Computed values

DFT (r2SCAN) run on SrCu2SbAs (P4/nmm, no. 129) finished: ε′(633 nm) = 3.2, Im(ε) at 633 nm = 4.1
DFT (r2SCAN) run on Sc7BiP5 (Cmcm, no. 63) finished: V/N = 20.5 Å³ per atom
r2SCAN+rVV10 run on FrK3S2 (Pmc21, no. 26) finished: average Bader volume of Fr = 41.9 Å^3, average Bader volume of K = 22.7 Å^3, average Bader volume of S = 43.2 Å^3
DFT (r2SCAN) run on CaScCu2Ga2 (P-3m1, no. 164) finished: formation energy per atom = -0.50 eV atom⁻¹
DFT (r2SCAN) run on Y2Co3Ru (P63/mmc) finished: average net Bader charge per Y atom = 1.49 e, average net Bader charge per Co atom = -0.58 e, average net Bader charge per Ru atom = -1.25 e
DFT (r2SCAN) run on HoHSe (P-6m2, no. 187) finished: average net Bader charge per Ho atom = 1.85 e, average net Bader charge per H atom = -0.62 e, average net Bader charge per Se atom = -1.23 e
DFT (r2SCAN) run on Sr2PtAu3Ge4 (P-4m2, no. 115) finished: mass density = 9.85 g/cm3
DFT (r2SCAN) run on BaZnGa6 (P4/mmm, no. 123) finished: average Bader volume of Ba = 25.7 Å^3, average Bader volume of Zn = 16.3 Å^3, average Bader volume of Ga = 20.4 Å^3
DFT (r2SCAN) run on LaCu2Al2 (I4/mmm) finished: free-carrier plasma frequency = 5.12 eV, r.m.s. Fermi speed = 5.78 ×10⁵ m/s, ρ_0 × λ = 11.7 ×10⁻¹⁶ Ω m², minimum plasma frequency = 5.08 eV, maximum Drude plasma frequency = 5.19 eV, resistivity–mean free path product along the best axis = 11.5 ×10⁻¹⁶ Ω m²
DFT (r2SCAN) run on Sr2Cu4AlGe3 (P-4m2, no. 115) finished: formation energy per atom = -0.36 eV atom⁻¹
DFT (r2SCAN) run on NiCuSn2 (P21/m, no. 11) finished: formation energy per atom = -0.01 eV atom⁻¹
DFT (r2SCAN) run on RbMnPaN3 (P21/m, no. 11) finished: splitting between the top valence band and the next same-spin band = 0.06 eV
hybrid DFT (HSE06) run on C13H19F2NO5 (P-1) finished: calculated direct gap E_g^dir = 4.27 eV, calculated energy gap including spin-orbit interaction = 4.24 eV
DFT (r2SCAN) run on LaPtGa2Al4 (P4/mmm) finished: NN Ga–Ga separation = 2.43 Å, nearest-neighbour Pt–Al distance = 2.55 Å, nearest-neighbour La–Ga distance = 3.27 Å
DFT (r2SCAN) run on CaCuAsO4 (Imma, no. 74) finished: nearest-neighbour As–O distance = 1.66 Å, nearest-neighbour Cu–O distance = 1.85 Å, nearest-neighbour Ca–O distance = 2.35 Å
r2SCAN+rVV10 run on C22H32Cl2Cu2N6O10 (P-1) finished: calculated band gap = 1.66 eV